At the DFT-r2SCAN level, Li₃Be₄Si₄ (I4/mmm, No. 139) shows a density of 1.89 g/cm³, an energy above competing phases of 110 meV/atom, a cohesive energy of 3.52 eV/atom and a states at Fermi level of 0.16 per eV per atom.

At the r2SCAN+rVV10 level, Ba₅As₄ (Cmce, No. 64) shows a magnetic moment of 0.00 μB per atom.

At the phonons alone in PBEsol, at 300 K level, ZrTiAs (I4/mmm) shows a mean free path of electrons at 300 K of 9.1 nm.

At the DFT-r2SCAN level, YIrC (P42/mmc) shows a density of 9.81 g/cm³, an energy above competing phases of 21 meV/atom, a cohesive energy of 6.91 eV/atom and a states at Fermi level of 0.39 per eV per atom.

According to DFT-r2SCAN, Th₂AsS (P6₃/mmc, No. 194) has a formation energy of -1.74 eV per atom.

At the DFT-r2SCAN level, NaSn₂As₂ (R3̄m, No. 166) shows a density of 5.25 g/cm³, an energy above competing phases of -12 meV/atom, a cohesive energy of 2.98 eV/atom and a states at Fermi level of 0.30 per eV per atom.

At the DFT-HSE06 level, CsNa2As (Fm-3m) shows a calculated band gap of 1.21 eV.

At the r2SCAN, of the electrons alone, at long wavelengths level, MgF₂ (magnesium fluoride) (I4₁/amd, No. 141) shows a refractive index of 1.364 and a birefringence of 0.009. Experimentally, MgF2 (P42/mnm) has a refractive index of 1.38 (approximate) and a size of the birefringence of 0.012 (single crystal, green light, optically positive).

According to DFT-r2SCAN, CsHfO(AsO₄) (Pna2₁, No. 33) has a magnetic moment of 0.00 μB per atom.

At the r2SCAN, of the electrons alone, at long wavelengths level, rhombohedral cesium germanium tribromide (R3m, No. 160) shows a birefringence of 0.026 and a refractive index of 2.251.

At the r2SCAN, averaged at 300 K level, Ac₂MgGeO₆ (Fm3̄m, No. 225) shows a mean hole mass of 1.89 mₑ.

According to r2SCAN+rVV10, Pa2Pd2Bi (P4/mbm) has a formation energy of -0.45 eV per atom.

At the r2SCAN+rVV10 level, K₂TlAsS₃ (P2₁3, No. 198) shows a formation energy of -0.87 eV per atom.

At the DFT-r2SCAN level, Na₂YInO₄ (C2/m, No. 12) shows a formation energy of -2.44 eV per atom.

At the DFT-r2SCAN level, Sr₂LaSbO₆ (P2₁/c, No. 14) shows a calculated band gap of 4.49 eV.

According to r2SCAN+rVV10, LiSrN (P4₂/mmc, No. 131) has a magnetic moment of 0.00 μB per atom.

At the r2SCAN+rVV10 level, LuB₂C (Pbam, No. 55) shows a highest plasma frequency of 5.00 eV and a ratio of the highest to the middle plasma frequency of 1.3.

According to r2SCAN+rVV10 with independent particles and HSE06's gap, at long wavelengths, KSi₂P₃ (C2/c, No. 15) has a long-wave birefringence by independent particles of 0.015 and a long-wave refractive index by independent particles of 2.76.

At the r2SCAN+rVV10 level, Sb₃AsO₆ (P1̄, No. 2) shows a density of 5.35 g/cm³, an energy above competing phases of 18 meV/atom and a cohesive energy of 4.26 eV/atom.

According to DFT-r2SCAN, RbIn₄ (I4/mmm, No. 139) has a magnetic moment of 0.00 μB per atom.

At the r2SCAN+rVV10 level, Cs₂Mg₄In₂P₃ (I4/mmm, No. 139) shows a volume of 29.3 Å³ per atom.

At the r2SCAN, for the best-conducting or the mean polarisation level, ZrWTc₂ (Fm3̄m, No. 225) shows an energy of the lowest plasmon for the best-conducting or the mean polarisation of 11.02 eV.

According to DFT-r2SCAN, BeB₂ (beryllium diboride) (Cmcm, No. 63) has a magnetic moment of 0.00 μB per atom.

According to DFT-HSE06, Ta2OsPdSn2 (P-4m2) has a calculated band gap of 0.70 eV.

At the DFT-r2SCAN level, NaSnP (P6₃mc, No. 186) shows a formation energy of -0.40 eV per atom.

At the DFT-r2SCAN level, Th₂SnON (I4̄m2, No. 119) shows a phonon-limited resistivity at 300 K of 45.4 μΩ cm.

At the DFT-r2SCAN level, distorted infinite-layer CaFeO₂ shows a density of 4.26 g/cm³, an energy above competing phases of 75 meV/atom and a cohesive energy of 5.39 eV/atom.

According to DFT-r2SCAN, Na₂ZnSnO₄ (P2/m, No. 10) has an electronic permittivity by r2SCAN of 3.45.

According to DFT-r2SCAN, K₂TlCl₃ (Cmmm, No. 65) has a density of 3.55 g/cm³, an energy above competing phases of 37 meV/atom and a cohesive energy of 3.11 eV/atom.

At the r2SCAN, for one domain at 0 K level, K₃Ta₃O₆(BO₃)₂ (P6̄2m, No. 189) shows a size of the longitudinal piezoelectric coefficient d along c of 0.0 pC/N.

At the DFT-r2SCAN level, BaTiOF₄ (Pbcm, No. 57) shows a formation energy of -3.91 eV per atom.

According to DFT-HSE06, SrHCl (strontium hydride chloride) (P4/nmm, No. 129) has a calculated least direct gap of 5.11 eV, a density of 3.49 g/cm³ and an energy above competing phases of -37 meV/atom. When it is measured, the density is 3.48 g/cm³ (PbClF type, 298 K).